Relaxed structures from a DFT study of the As vacancy at the Ga core of the Lomer edge dislocation in GaAs (F-43m)

They can include metastable forms and reference structures, such as a clean host or a free molecule. Learned potentials proposed many of the starting structures, and made any amorphous part.

The defect in the dipole's cell (As279Ga280, charge +1), relaxed in r2SCAN:
559
Lattice="19.9079 -20.1493 -2.0116 19.9108 20.1493 1.9971 0 0 16.0337" pbc="T T T"
Ga 19.894 -18.012 -0.007
As 21.96 -16.551 -0.008
As 18.04 -16.506 -0.008
Ga 24.42 -12.266 -0.01
Ga 20.431 -12.245 -0.008
Ga 16.54 -12.139 -0.007
Ga 12.629 -11.976 -0.005
As 22.442 -10.805 -0.01
As 26.477 -10.836 -0.011
As 10.615 -10.67 -0.005
As 14.635 -10.674 -0.007
As 18.525 -10.75 -0.007
Ga 8.631 -6.679 -0.005
Ga 12.599 -6.679 -0.007
Ga 16.503 -6.568 -0.008
Ga 20.379 -6.483 -0.01
Ga 24.382 -6.464 -0.011
Ga 28.47 -6.374 -0.011
Ga 32.581 -6.374 -0.012
As 10.615 -5.368 -0.01
As 6.723 -5.229 -0.007
As 14.507 -5.23 -0.008
As 18.368 -5.05 -0.013
As 22.324 -5.028 -0.01
As 26.361 -4.973 -0.011
As 34.689 -4.974 -0.013
As 30.525 -4.852 -0.012
Ga 9.392 -1.252 0.018
Ga 11.839 -1.253 0.018
Ga 5.447 -0.901 -0.033
Ga 15.782 -0.9 -0.037
Ga 1.496 -0.759 -0.004
Ga 19.734 -0.759 -0.011
Ga 23.749 -0.704 -0.01
Ga 37.301 -0.704 -0.015
Ga 27.827 -0.622 -0.011
Ga 33.224 -0.622 -0.013
As 19.525 -19.409 2
Ga 18.279 -15.094 1.998
Ga 22.237 -15.136 2.001
As 20.314 -13.666 1.997
As 24.323 -13.722 1.995
As 16.469 -13.513 1.999
Ga 18.53 -9.359 1.998
Ga 22.454 -9.364 1.997
Ga 26.491 -9.37 2.002
Ga 30.525 -9.393 1.986
Ga 10.615 -9.331 2
Ga 14.626 -9.332 1.999
As 8.606 -8.016 2.001
As 12.624 -8.015 1.999
As 16.578 -7.932 1.999
As 20.472 -7.901 1.997
As 24.457 -7.917 1.998
As 28.512 -7.868 1.994
Ga 10.615 -4.051 2
Ga 6.827 -3.88 2.001
Ga 14.404 -3.88 2
Ga 18.196 -3.652 1.997
Ga 22.149 -3.603 1.996
Ga 26.231 -3.521 1.995
Ga 34.82 -3.522 1.993
Ga 30.526 -3.361 1.994
As 8.784 -2.537 2
As 12.446 -2.539 2
As 5.082 -2.251 2.003
As 16.148 -2.251 1.998
As 20.071 -2.159 1.997
As 24.073 -2.121 1.996
As 36.977 -2.121 1.991
As 28.23 -2.023 1.994
As 32.821 -2.023 1.992
Ga 7.401 1.574 2.002
Ga 13.831 1.573 1.999
Ga 3.906 2.073 2.003
Ga 17.325 2.073 1.997
Ga 21.246 2.137 1.996
Ga 25.15 2.204 1.996
Ga 35.901 2.205 1.99
Ga 28.797 2.683 1.993
Ga 32.254 2.683 1.993
As 6.048 3.533 2.002
As 15.184 3.533 1.999
As 19.18 3.599 1.997
As 23.1 3.642 1.996
As 26.78 3.937 1.994
As 34.271 3.938 1.992
As 30.526 4.282 1.993
Ga 8.543 7.785 2.001
Ga 12.691 7.785 2.001
Ga 16.721 7.883 1.998
Ga 20.711 7.904 1.996
Ga 24.601 8.01 1.994
Ga 28.512 8.173 1.994
As 10.617 9.252 2
As 14.664 9.313 1.999
As 18.699 9.343 1.998
As 22.616 9.4 1.995
As 26.506 9.474 1.994
Ga 24.638 13.581 1.993
Ga 16.761 13.685 1.998
Ga 20.762 13.666 1.995
As 18.817 15.121 1.996
As 22.773 15.099 1.991
Ga 10.615 4.758 3.545
Ga 19.936 -18.005 4.001
As 22.031 -16.564 4
As 18.065 -16.509 4.001
Ga 24.425 -12.273 4.003
Ga 20.434 -12.245 4.003
Ga 16.541 -12.138 4.004
Ga 12.63 -11.975 4.004
As 26.505 -10.875 3.996
As 18.527 -10.75 4.003
As 22.448 -10.808 4.001
As 10.615 -10.67 4.006
As 14.636 -10.674 4.004
Ga 8.631 -6.679 4.008
Ga 12.6 -6.679 4.006
Ga 16.504 -6.568 4.005
Ga 20.38 -6.483 4.004
Ga 24.382 -6.465 4.004
Ga 28.472 -6.376 4
Ga 32.579 -6.377 3.999
As 10.615 -5.368 4.011
As 6.723 -5.229 4.009
As 14.507 -5.23 4.007
As 18.368 -5.05 4.007
As 22.325 -5.029 4.004
As 26.362 -4.975 4
As 34.688 -4.975 3.998
As 30.525 -4.853 3.999
Ga 9.392 -1.252 3.983
Ga 11.839 -1.253 3.982
Ga 5.449 -0.9 4.038
Ga 15.783 -0.9 4.034
Ga 1.497 -0.759 4.012
Ga 19.734 -0.758 4.005
Ga 23.749 -0.704 4.001
Ga 37.301 -0.704 3.996
Ga 27.826 -0.621 3.999
Ga 33.224 -0.621 3.997
As 3.626 0.677 4.019
As 17.605 0.677 4.012
As 21.615 0.74 4.004
As 25.636 0.818 4.001
As 35.415 0.818 3.996
As 29.283 1.346 3.998
As 31.768 1.346 3.997
Ga 6.382 4.941 4.035
Ga 14.85 4.942 4.032
Ga 18.904 5.013 4.007
Ga 22.862 5.055 4.002
Ga 26.685 5.308 3.999
Ga 34.367 5.309 3.997
Ga 30.526 5.58 3.998
As 8.547 6.259 3.971
As 12.684 6.259 3.971
As 16.817 6.427 4.003
As 20.827 6.483 4.002
As 24.672 6.635 4
As 28.518 6.841 3.999
As 32.534 6.842 3.997
Ga 14.651 10.779 4.011
Ga 18.688 10.785 4.004
Ga 22.612 10.79 4
Ga 26.515 10.817 3.999
As 16.684 12.231 4.007
As 20.669 12.248 4.002
As 24.564 12.217 3.999
As 12.63 12.281 4.005
Ga 18.993 16.547 4.003
Ga 22.946 16.497 4.001
As 21.071 17.99 4.001
As 7.641 0.434 4.088
As 13.59 0.434 4.085
As 10.615 3.17 5.78
As 19.548 -19.404 6.006
Ga 18.287 -15.094 6.005
Ga 22.253 -15.138 6.005
As 20.325 -13.671 6.005
As 24.343 -13.736 6.001
As 16.474 -13.516 6.007
Ga 18.531 -9.359 6.009
Ga 22.457 -9.366 6.007
Ga 26.501 -9.394 6.005
Ga 10.615 -9.33 6.01
Ga 14.626 -9.331 6.009
As 8.606 -8.015 6.014
As 12.623 -8.014 6.012
As 16.578 -7.933 6.01
As 20.474 -7.902 6.009
As 24.466 -7.929 6.005
As 28.513 -7.877 6.002
Ga 10.615 -4.027 6.01
Ga 6.846 -3.865 6.008
Ga 14.386 -3.865 6.006
Ga 18.191 -3.648 6.018
Ga 22.145 -3.599 6.007
Ga 26.23 -3.521 6.004
Ga 34.821 -3.521 6.003
Ga 30.526 -3.361 6.003
As 8.792 -2.505 6.006
As 12.439 -2.506 6.005
As 5.089 -2.249 6.048
As 16.142 -2.249 6.043
As 20.065 -2.155 6.012
As 24.07 -2.12 6.006
As 36.98 -2.12 6.002
As 28.229 -2.022 6.004
As 32.822 -2.023 6.002
Ga 8.198 1.957 5.994
Ga 13.033 1.957 5.992
Ga 4.034 2.096 6.012
Ga 17.198 2.097 6.006
Ga 21.205 2.144 6.005
Ga 25.135 2.206 6.004
Ga 35.916 2.207 5.999
Ga 28.793 2.684 6.002
Ga 32.258 2.684 6.001
As 6.226 3.471 6.008
As 15.005 3.47 6.005
As 19.109 3.586 6.006
As 23.075 3.639 6.005
As 26.772 3.936 6.003
As 34.279 3.936 6.001
As 30.526 4.281 6.001
Ga 8.596 7.731 6.001
Ga 12.638 7.731 6
Ga 16.716 7.876 6.011
Ga 20.708 7.904 6.008
Ga 24.6 8.011 6.005
Ga 28.512 8.173 6.003
As 10.617 9.246 6.001
As 14.636 9.275 6.006
As 18.693 9.341 6.009
As 22.614 9.399 6.006
As 26.505 9.474 6.005
Ga 24.638 13.581 6.006
Ga 16.761 13.684 6.013
Ga 20.762 13.665 6.009
As 18.817 15.121 6.01
As 22.773 15.099 6.01
Ga 10.616 4.634 7.927
Ga 19.945 -18.002 8.009
As 22.041 -16.563 8.008
As 18.07 -16.51 8.009
Ga 24.433 -12.284 8.007
Ga 20.439 -12.248 8.009
Ga 16.544 -12.14 8.011
Ga 12.63 -11.977 8.012
As 26.515 -10.891 8.006
As 18.531 -10.753 8.011
As 22.455 -10.815 8.007
As 10.615 -10.673 8.013
As 14.637 -10.677 8.012
Ga 8.635 -6.671 8.016
Ga 12.596 -6.67 8.014
Ga 16.496 -6.562 8.012
Ga 20.377 -6.481 8.014
Ga 24.382 -6.468 8.008
Ga 28.472 -6.38 8.006
Ga 32.579 -6.38 8.006
As 10.615 -5.353 8.017
As 6.729 -5.22 8.015
As 14.501 -5.22 8.014
As 18.364 -5.047 8.021
As 22.324 -5.029 8.01
As 26.361 -4.977 8.007
As 34.689 -4.977 8.005
As 30.525 -4.855 8.006
Ga 9.4 -1.226 8.009
Ga 11.832 -1.227 8.009
Ga 5.555 -0.81 8.016
Ga 15.676 -0.809 8.012
Ga 1.532 -0.743 8.017
Ga 19.699 -0.743 8.01
Ga 23.735 -0.699 8.008
Ga 37.316 -0.699 8.003
Ga 27.821 -0.619 8.007
Ga 33.229 -0.619 8.005
As 7.762 0.551 7.999
As 13.468 0.551 7.996
As 3.673 0.697 8.018
As 17.558 0.698 8.011
As 21.591 0.745 8.009
As 25.626 0.819 8.009
As 35.425 0.82 8.003
As 29.282 1.346 8.006
As 31.769 1.346 8.005
Ga 6.401 4.916 8.015
Ga 14.832 4.916 8.012
Ga 18.888 5.011 8.011
Ga 22.854 5.055 8.009
Ga 26.681 5.308 8.007
Ga 34.371 5.308 8.005
Ga 30.526 5.579 8.005
As 8.58 6.213 7.995
As 12.652 6.213 7.995
As 16.797 6.413 8.009
As 20.816 6.478 8.01
As 24.667 6.633 8.008
As 28.517 6.839 8.006
As 32.535 6.84 8.005
Ga 10.617 10.745 8.011
Ga 14.641 10.756 8.015
Ga 18.685 10.783 8.014
Ga 22.611 10.79 8.011
Ga 26.515 10.817 8.01
As 16.676 12.22 8.014
As 20.667 12.247 8.014
As 24.563 12.217 8.011
As 12.629 12.272 8.013
Ga 18.997 16.549 8.014
Ga 22.952 16.501 8.021
As 21.077 17.993 8.016
As 19.548 -19.404 10.013
Ga 18.287 -15.094 10.013
Ga 22.253 -15.139 10.012
As 20.325 -13.672 10.013
As 24.344 -13.736 10.013
As 16.474 -13.517 10.015
Ga 18.528 -9.358 10.013
Ga 22.458 -9.368 10.01
Ga 26.501 -9.394 10.008
Ga 10.615 -9.331 10.016
Ga 14.625 -9.331 10.015
As 8.608 -8.014 10.017
As 12.622 -8.014 10.016
As 16.575 -7.931 10.014
As 20.475 -7.906 10.012
As 24.466 -7.929 10.009
As 28.513 -7.878 10.01
Ga 10.615 -4.013 10.017
Ga 6.847 -3.857 10.018
Ga 14.385 -3.857 10.016
Ga 18.162 -3.62 10.013
Ga 22.135 -3.595 10.011
Ga 26.226 -3.519 10.009
Ga 34.826 -3.52 10.008
Ga 30.526 -3.36 10.009
As 8.788 -2.495 10.017
As 12.443 -2.497 10.017
As 5.124 -2.205 10.019
As 16.106 -2.204 10.015
As 20.052 -2.147 10.013
As 24.063 -2.117 10.011
As 36.987 -2.117 10.007
As 28.226 -2.022 10.01
As 32.825 -2.022 10.008
Ga 8.197 1.919 10.018
Ga 13.034 1.92 10.016
Ga 4.054 2.106 10.02
Ga 17.178 2.106 10.014
Ga 21.195 2.147 10.013
Ga 25.131 2.207 10.012
Ga 35.92 2.208 10.007
Ga 28.793 2.684 10.01
Ga 32.259 2.684 10.009
As 10.616 3.123 10.017
As 6.245 3.47 10.018
As 14.987 3.469 10.015
As 19.099 3.586 10.014
As 23.07 3.639 10.013
As 26.77 3.935 10.011
As 34.281 3.935 10.008
As 30.526 4.28 10.009
Ga 8.607 7.709 10.017
Ga 12.626 7.709 10.016
Ga 16.708 7.865 10.015
Ga 20.703 7.901 10.014
Ga 24.597 8.009 10.012
Ga 28.511 8.171 10.011
As 10.617 9.238 10.017
As 14.626 9.258 10.016
As 18.686 9.333 10.015
As 22.61 9.396 10.013
As 26.504 9.471 10.012
Ga 24.646 13.587 10.013
Ga 16.76 13.68 10.017
Ga 20.765 13.668 10.019
As 18.818 15.12 10.017
As 22.778 15.102 10.024
Ga 19.935 -18.006 12.018
As 22.031 -16.564 12.016
As 18.065 -16.51 12.017
Ga 24.426 -12.274 12.012
Ga 20.434 -12.246 12.015
Ga 16.541 -12.14 12.018
Ga 12.629 -11.977 12.019
As 26.505 -10.875 12.016
As 18.527 -10.751 12.017
As 22.448 -10.81 12.014
As 10.615 -10.672 12.02
As 14.635 -10.676 12.018
Ga 8.635 -6.672 12.019
Ga 12.596 -6.671 12.017
Ga 16.496 -6.563 12.018
Ga 20.376 -6.481 12.011
Ga 24.379 -6.464 12.009
Ga 28.471 -6.376 12.011
Ga 32.58 -6.377 12.011
As 10.615 -5.353 12.017
As 6.729 -5.221 12.02
As 14.501 -5.221 12.018
As 18.363 -5.047 12.006
As 22.321 -5.027 12.012
As 26.36 -4.975 12.012
As 34.69 -4.975 12.01
As 30.525 -4.853 12.012
Ga 9.399 -1.227 12.025
Ga 11.832 -1.227 12.025
Ga 5.554 -0.81 12.022
Ga 15.676 -0.809 12.018
Ga 1.531 -0.744 12.024
Ga 19.7 -0.744 12.017
Ga 23.735 -0.699 12.015
Ga 37.316 -0.699 12.011
Ga 27.821 -0.62 12.014
Ga 33.229 -0.62 12.012
As 7.762 0.551 12.038
As 13.468 0.551 12.036
As 3.672 0.697 12.023
As 17.558 0.697 12.016
As 21.591 0.745 12.016
As 25.626 0.819 12.016
As 35.425 0.819 12.01
As 29.283 1.346 12.014
As 31.769 1.346 12.013
Ga 6.401 4.916 12.022
Ga 14.832 4.915 12.019
Ga 18.888 5.01 12.017
Ga 22.854 5.054 12.017
Ga 26.681 5.307 12.015
Ga 34.371 5.308 12.012
Ga 30.526 5.579 12.014
As 8.581 6.213 12.039
As 12.652 6.213 12.038
As 16.797 6.413 12.021
As 20.816 6.477 12.018
As 24.667 6.632 12.016
As 28.517 6.838 12.015
As 32.535 6.839 12.013
Ga 10.617 10.745 12.023
Ga 14.64 10.755 12.018
Ga 18.684 10.78 12.017
Ga 22.613 10.791 12.015
Ga 26.517 10.818 12.015
As 16.676 12.219 12.018
As 20.666 12.243 12.017
As 24.566 12.218 12.015
As 12.629 12.271 12.021
Ga 22.98 16.529 12.017
Ga 19.007 16.554 12.017
As 21.09 18.003 12.017
Ga 10.616 4.635 12.106
As 19.524 -19.409 14.019
Ga 18.279 -15.094 14.021
Ga 22.237 -15.136 14.016
As 20.314 -13.666 14.02
As 24.324 -13.723 14.02
As 16.469 -13.514 14.023
Ga 18.529 -9.359 14.021
Ga 22.454 -9.363 14.017
Ga 26.491 -9.37 14.01
Ga 30.525 -9.393 14.024
Ga 10.615 -9.33 14.024
Ga 14.625 -9.332 14.021
As 8.607 -8.015 14.022
As 12.623 -8.014 14.02
As 16.577 -7.932 14.02
As 20.471 -7.901 14.017
As 24.457 -7.917 14.014
As 28.511 -7.869 14.017
Ga 10.615 -4.028 14.024
Ga 6.846 -3.866 14.027
Ga 14.386 -3.866 14.026
Ga 18.19 -3.649 14.01
Ga 22.145 -3.6 14.017
Ga 26.229 -3.52 14.017
Ga 34.822 -3.521 14.015
Ga 30.526 -3.361 14.017
As 8.791 -2.505 14.028
As 12.439 -2.507 14.028
As 5.089 -2.25 13.991
As 16.142 -2.249 13.986
As 20.065 -2.156 14.015
As 24.07 -2.12 14.018
As 36.98 -2.12 14.013
As 28.229 -2.022 14.017
As 32.822 -2.023 14.016
Ga 8.196 1.956 14.043
Ga 13.035 1.958 14.04
Ga 4.033 2.096 14.028
Ga 17.199 2.096 14.021
Ga 21.205 2.143 14.021
Ga 25.135 2.206 14.021
Ga 35.916 2.206 14.015
Ga 28.793 2.683 14.018
Ga 32.258 2.683 14.017
As 6.226 3.471 14.029
As 15.006 3.47 14.025
As 19.109 3.585 14.022
As 23.075 3.639 14.021
As 26.772 3.935 14.019
As 34.279 3.936 14.017
As 30.526 4.28 14.018
Ga 8.596 7.731 14.033
Ga 12.637 7.73 14.032
Ga 16.715 7.874 14.019
Ga 20.708 7.903 14.019
Ga 24.6 8.009 14.019
Ga 28.512 8.172 14.018
As 10.617 9.246 14.033
As 14.636 9.274 14.027
As 18.693 9.339 14.022
As 22.614 9.398 14.019
As 26.505 9.473 14.018
Ga 24.646 13.587 14.019
Ga 16.763 13.685 14.018
Ga 20.765 13.667 14.016
As 18.82 15.122 14.018
As 22.778 15.101 14.009
As 10.616 3.17 14.253
As 13.589 0.434 15.947
As 7.64 0.433 15.95
As 3.626 0.677 16.022
As 17.605 0.677 16.015
As 21.615 0.74 16.022
As 25.636 0.817 16.024
As 35.415 0.818 16.018
As 29.283 1.346 16.023
As 31.768 1.346 16.022
Ga 6.382 4.94 16.002
Ga 14.851 4.94 15.999
Ga 18.903 5.013 16.021
Ga 22.862 5.054 16.025
Ga 26.684 5.307 16.023
Ga 34.367 5.308 16.021
Ga 30.526 5.58 16.022
As 16.816 6.426 16.028
As 20.827 6.482 16.025
As 24.672 6.634 16.023
As 28.518 6.84 16.023
As 32.534 6.841 16.021
Ga 14.651 10.779 16.02
Ga 18.688 10.785 16.024
Ga 22.613 10.79 16.023
Ga 26.516 10.817 16.022
As 16.685 12.231 16.023
As 20.67 12.248 16.022
As 24.565 12.217 16.021
As 12.63 12.281 16.027
Ga 18.997 16.549 16.024
Ga 22.951 16.5 16.013
As 21.076 17.993 16.019
As 8.547 6.26 16.063
As 12.686 6.259 16.063
Ga 10.616 4.763 16.474
